First-principles data

DFT-PBE run on In2H2ClF3 (space group Fmmm) finished: density = 3.635 g/cm^3, avg. NN distance rNN = 2.052 angstrom, lattice parameter along the a axis = 7.411 angstrom, b = 8.502 angstrom, lattice parameter c = 9.400 angstrom, mean separation ⟨d⟩ between fluorine and its 2 closest neighbors = 2.142 angstrom
DFT-r2SCAN run on FeCo3Ni4B4 (space group Amm2) finished: density = 8.145 g/cm^3, avg. NN distance rNN = 2.083 angstrom, lattice parameter along the a axis = 4.188 angstrom, b = 7.120 angstrom, lattice parameter c = 6.982 angstrom, mean separation ⟨d⟩ between iron and its 15 closest neighbors = 2.477 angstrom
DFT-PBEsol run on triclinic Mg4SnSiGe2O12 (space group P1, #1) finished: density = 4.374 g/cm^3, avg. NN distance rNN = 1.810 angstrom, lattice parameter along the a axis = 6.013 angstrom, b = 6.491 angstrom, lattice parameter c = 6.679 angstrom, mean separation ⟨d⟩ between tin and its 6 closest neighbors = 2.110 angstrom
DFT-PBEsol run on LaBiScAlO6 (space group R3) finished: density = 7.137 g/cm^3, avg. NN distance rNN = 2.025 angstrom, lattice parameter along the a axis = 5.522 angstrom, lattice parameter c = 13.63 angstrom, mean separation ⟨d⟩ between bismuth and its 6 closest neighbors = 2.412 angstrom, mean separation ⟨d⟩ between lanthanum and its 6 closest neighbors = 2.523 angstrom
DFT-PBEsol run on monoclinic Ba4Si7Ge (space group C2, #5) finished: density = 4.495 g/cm^3, avg. NN distance rNN = 2.669 angstrom, lattice parameter along the a axis = 6.537 angstrom, b = 14.15 angstrom, lattice parameter c = 6.539 angstrom, conventional-cell β = 90.97 degrees
DFT-PBE run on Al2TaNbO8 (space group P2) finished: density = 6.114 g/cm^3, avg. NN distance rNN = 1.911 angstrom, lattice parameter along the a axis = 4.565 angstrom, b = 5.513 angstrom, lattice parameter c = 4.920 angstrom, conventional-cell β = 91.31 degrees
DFT-PBEsol run on monoclinic In2ScGa2AlN6 (space group Cm, #8) finished: density = 5.610 g/cm^3, avg. NN distance rNN = 1.973 angstrom, lattice parameter along the a axis = 12.19 angstrom, b = 3.333 angstrom, lattice parameter c = 7.903 angstrom, conventional-cell β = 104.6 degrees
DFT-PBEsol run on orthorhombic Ti2GeO6 (space group C222, #21) finished: density = 2.594 g/cm^3, avg. NN distance rNN = 1.770 angstrom, lattice parameter along the a axis = 5.659 angstrom, b = 9.686 angstrom, lattice parameter c = 6.174 angstrom, mean separation ⟨d⟩ between titanium and its 4 closest neighbors = 1.804 angstrom
DFT-PBEsol run on rhombohedral Na3LiNb4N8 (space group R-3m, #166) finished: density = 5.069 g/cm^3, avg. NN distance rNN = 2.181 angstrom, lattice parameter along the a axis = 6.200 angstrom, lattice parameter c = 16.52 angstrom, mean separation ⟨d⟩ between sodium and its 6 closest neighbors = 2.444 angstrom, mean separation ⟨d⟩ between lithium and its 6 closest neighbors = 2.433 angstrom
DFT-PBE run on Pb2SeS (space group P4/mmm) finished: density = 7.606 g/cm^3, avg. NN distance rNN = 3.061 angstrom, mean separation ⟨d⟩ between sulfur and its 6 closest neighbors = 3.061 angstrom, mean separation ⟨d⟩ between selenium and its 6 closest neighbors = 3.061 angstrom
DFT-PBEsol run on monoclinic CdHgZn2Se4 (space group Pm, #6) finished: density = 6.234 g/cm^3, avg. NN distance rNN = 2.490 angstrom, lattice parameter along the a axis = 7.159 angstrom, b = 4.142 angstrom, lattice parameter c = 7.228 angstrom, conventional-cell β = 109.2 degrees
DFT-PBE run on monoclinic In2Ga4AsN5 (space group Cm, #8) finished: density = 6.079 g/cm^3, avg. NN distance rNN = 2.051 angstrom, lattice parameter along the a axis = 18.21 angstrom, b = 3.439 angstrom, lattice parameter c = 5.701 angstrom, conventional-cell β = 90.11 degrees
DFT-PBE run on Mo12CoPtAl2 (space group Fm-3) finished: density = 9.937 g/cm^3, avg. NN distance rNN = 2.542 angstrom, lattice parameter along the a axis = 9.918 angstrom, mean separation ⟨d⟩ between platinum and its 12 closest neighbors = 2.809 angstrom, mean separation ⟨d⟩ between cobalt and its 12 closest neighbors = 2.743 angstrom
DFT-PBEsol run on Ti4N4SO (space group Cm) finished: density = 2.956 g/cm^3, avg. NN distance rNN = 1.907 angstrom, lattice parameter along the a axis = 5.883 angstrom, b = 10.57 angstrom, lattice parameter c = 5.339 angstrom, conventional-cell β = 91.19 degrees
DFT-PBEsol run on tetragonal Sr2ZrTiO6 (space group P4/mmm, #123) finished: density = 5.255 g/cm^3, avg. NN distance rNN = 2.142 angstrom, lattice parameter along the a axis = 5.664 angstrom, lattice parameter c = 4.041 angstrom, mean separation ⟨d⟩ between strontium and its 12 closest neighbors = 2.841 angstrom
DFT-PBEsol run on B2NAs (space group Cm) finished: density = 4.846 g/cm^3, avg. NN distance rNN = 1.699 angstrom, lattice parameter along the a axis = 15.52 angstrom, b = 2.969 angstrom, lattice parameter c = 4.934 angstrom, conventional-cell β = 90.14 degrees